Simulation summary

Al8Cu2Ag3Ni [No. 6]
functional: DFT-LDA
remark: doubtful: it includes the strain energy of another functional's geometry
energy of mixing from Ag2CuAl4 and Ni2CuAl4 in the R3m structure: 15.10 meV/atom